Simulation summary

When a tetragonal PbTiO3(100)/cubic Ge(110) stack, fit 2 is calculated with r²SCAN+rVV10, the work of separation is 0.724 J/m^2, the minimum atom–atom distance between film and substrate is 1.91 angstrom and the interface dipole Δ is -0.255 eV. When P42/mnm RuO2(110) on Pm-3m Sr3SnO(100), fit 3 is calculated with r²SCAN+rVV10, the work of separation is 2.96 J/m^2, the minimum atom–atom distance between film and substrate is 2.33 angstrom and the Φ(RuO2) − Φ(Sr3SnO) is 2.62 eV. We ran r²SCAN+rVV10 on a cubic CaTe(100)/anti-Ruddlesden-Popper Ca4P2O(001) stack, fit 2 and found that its work of separation is 0.414 J/m^2, its minimum atom–atom distance between film and substrate is 3.13 angstrom and its interface dipole Δ is 0.365 eV. When a C15 ScNi2(100)/cubic MgPd(100) stack is calculated with r²SCAN+rVV10, the work of separation is 3.64 J/m^2, the minimum atom–atom distance between film and substrate is 2.48 angstrom and the Φ(ScNi2) − Φ(MgPd) is -1.23 eV. When a fcc Al(110)/orthorhombic KNbO3(010) stack is calculated with r²SCAN+rVV10 (remark: this method failed a lab check: work of separation), the work of separation is 1.49 J/m^2. We ran r²SCAN+rVV10 on a body-centered tetragonal In(101)/trigonal Sc2C(0001) stack, fit 2 and found that its work of separation is 2.47 J/m^2, its minimum atom–atom distance between film and substrate is 3.13 angstrom and its Φ(In) − Φ(Sc2C) is -0.222 eV. When a cubic K2Se(110)/tetragonal MgAs4(103) stack is calculated with r²SCAN+rVV10, the work of separation is 0.675 J/m^2, the minimum atom–atom distance between film and substrate is 2.45 angstrom and the interface dipole Δ is -2.26 eV. When Fm-3m NaCl(110) on P42/mnm SnO2(110) is calculated with r²SCAN+rVV10, the work of separation is 0.737 J/m^2, the minimum atom–atom distance between film and substrate is 2.39 angstrom and the interface dipole Δ is -1.25 eV. We ran r²SCAN+rVV10 on P-31m SrSb2O6(10-12) on C2/c BiVO4(010) and found that its work of separation is 1.04 J/m^2, its minimum atom–atom distance between film and substrate is 2.07 angstrom and its interface dipole Δ is 0.251 eV. When a tetragonal Sn(100)/bcc Li(110) stack, fit 2 is calculated with r²SCAN+rVV10, the work of separation is 1.46 J/m^2, the minimum atom–atom distance between film and substrate is 2.79 angstrom and the Φ(Sn) − Φ(Li) is 0.818 eV. We ran r²SCAN+rVV10 on a tetragonal TiAl(001)/β-Ta2N(10-10) stack and found that its work of separation is 4.75 J/m^2, its minimum atom–atom distance between film and substrate is 2.05 angstrom and its Φ(TiAl) − Φ(Ta2N) is 0.369 eV. We ran r²SCAN+rVV10 on a cubic BaMoO3(111)/rhombohedral In6WO12(0001) stack (remark: this method failed a lab check: work of separation) and found that its work of separation is 2.98 J/m^2. When a cubic MgAg(100)/orthorhombic Ca2SiO4(100) stack is calculated with r²SCAN+rVV10 (remark: this method failed a lab check: work of separation), the work of separation is 0.871 J/m^2. When Pnma GeS(100) on P42/mnm TiO2(101) is calculated with r²SCAN+rVV10, the work of separation is 0.369 J/m^2, the minimum atom–atom distance between film and substrate is 2.78 angstrom and the interface dipole Δ is 0.116 eV. We ran r²SCAN+rVV10 on I41/a BaMoO4(001) on P-4m2 AlInP2(112) [zincblende (110)], fit 3 and found that its work of separation is 0.657 J/m^2, its minimum atom–atom distance between film and substrate is 1.84 angstrom and its interface dipole Δ is -1.68 eV. When a perovskite GdScO3(100)/half-Heusler DyNiSb(110) stack is calculated with r²SCAN+rVV10, the work of separation is 1.29 J/m^2, the minimum atom–atom distance between film and substrate is 1.94 angstrom and the interface dipole Δ is -1.00 eV. When a rhombohedral GeTe(11-20)/cubic PbSe(110) stack is calculated with r²SCAN+rVV10, the work of separation is 0.905 J/m^2, the minimum atom–atom distance between film and substrate is 2.63 angstrom and the interface dipole Δ is 0.586 eV. We ran r²SCAN+rVV10 on Cmcm HfSi2(010) on Im-3m W(110), fit 3 and found that its work of separation is 5.36 J/m^2, its minimum atom–atom distance between film and substrate is 2.43 angstrom and its Φ(HfSi2) − Φ(W) is -0.599 eV. When a tetragonal LuVO4(110)/cubic CaSe(100) stack is calculated with r²SCAN+rVV10, the work of separation is 0.516 J/m^2, the minimum atom–atom distance between film and substrate is 2.35 angstrom and the interface dipole Δ is 0.339 eV. We ran r²SCAN+rVV10 on a fcc Ac(111)/hexagonal Ru(0001) stack, fit 2 and found that its work of separation is 3.29 J/m^2, its minimum atom–atom distance between film and substrate is 2.71 angstrom and its Φ(Ac) − Φ(Ru) is -2.03 eV. We ran r²SCAN+rVV10 on a rhombohedral Y2C(0001)/hexagonal AlN(0001)A stack (remark: this method failed a lab check: work of separation) and found that its work of separation is 2.79 J/m^2. We ran r²SCAN+rVV10 on a monoclinic HfSe3(001)/monoclinic YNbO4(010) stack and found that its work of separation is 0.348 J/m^2, its minimum atom–atom distance between film and substrate is 3.15 angstrom and its interface dipole Δ is -0.281 eV. When P42/nmc HfO2(100) on Cmc21 Si2N2O(110), fit 2 is calculated with r²SCAN+rVV10, the work of separation is 2.63 J/m^2, the minimum atom–atom distance between film and substrate is 1.61 angstrom and the interface dipole Δ is -1.50 eV. We ran r²SCAN+rVV10 on a fcc Al(111)/B2 TiTc(111) stack and found that its work of separation is 4.67 J/m^2, its minimum atom–atom distance between film and substrate is 2.40 angstrom and its Φ(Al) − Φ(TiTc) is -0.0668 eV.